Computed values

tantalum nitride in P6_3/mmc
functional: r2SCAN
G-modulus: 160 GPa
Young's modulus: 415 GPa
experiment: TaN (ε, P-62m): Young's modulus = 575.65 GPa (293 K)

SrLa2O4 in Fd-3m
functional: r2SCAN+rVV10
G-modulus: 32 GPa
Young's modulus: 85 GPa

Zr7TiO16 in P1
functional: r2SCAN
G-modulus: 84 GPa
Young's modulus: 209 GPa

RePt2 in Immm
functional: r2SCAN
G-modulus: 158 GPa
Young's modulus: 409 GPa

Th2AuGa3 in P-6m2
functional: r2SCAN
G-modulus: 48 GPa
Young's modulus: 124 GPa

MnIrO4 in I41md
functional: r2SCAN
G-modulus: 112 GPa
Young's modulus: 295 GPa

beta-sodium ferrite
functional: r2SCAN+U
G-modulus: 29 GPa
Young's modulus: 77 GPa

Ba8V2ON8 in P-1, no spin
functional: r2SCAN+rVV10
G-modulus: 22.2 GPa
Young's modulus: 58.4 GPa

NdNiAl2 in Cmcm
functional: r2SCAN
G-modulus: 53 GPa
Young's modulus: 132 GPa

Mg3ZnCr8F48 in P-1
functional: r2SCAN+U+rVV10
G-modulus: 19 GPa
Young's modulus: 46 GPa

Sc4SbTe3 in I4/mmm
functional: r2SCAN
G-modulus: 36 GPa
Young's modulus: 91 GPa

trivanadium heptoxide in I4/mmm
functional: r2SCAN
G-modulus: 69 GPa
Young's modulus: 182 GPa

C14 ScFe2 in P6_3/mmc
functional: r2SCAN
G-modulus: 55 GPa
Young's modulus: 142 GPa

MgTa2Ru3 in P-3m1
functional: r2SCAN
G-modulus: 128 GPa
Young's modulus: 325 GPa

Cs3IO5 in Cmcm
functional: r2SCAN
G-modulus: 14 GPa
Young's modulus: 36 GPa

VNi6Al in P6_3/mmc
functional: r2SCAN
G-modulus: 109 GPa
Young's modulus: 282 GPa

Mg2Rh4GaGe in P4/mmm
functional: r2SCAN
G-modulus: 93 GPa
Young's modulus: 238 GPa

skutterudite iridium triarsenide
functional: r2SCAN
G-modulus: 97 GPa
Young's modulus: 238 GPa

Y3NTe3 in P2_1/c
functional: r2SCAN
G-modulus: 23 GPa
Young's modulus: 61 GPa

Mo2MnB2 in P4/mbm
functional: r2SCAN
G-modulus: 191 GPa
Young's modulus: 467 GPa

strontium peroxide in I4/mmm
functional: r2SCAN
G-modulus: 49 GPa
Young's modulus: 124 GPa

CoPt15Se16 in Fmmm
functional: r2SCAN
G-modulus: 25 GPa
Young's modulus: 70 GPa

aragonite-type lanthanum borate
functional: r2SCAN
G-modulus: 52 GPa
Young's modulus: 135 GPa

Pt5Ge2 in P4/mmm
functional: r2SCAN
G-modulus: 68 GPa
Young's modulus: 185 GPa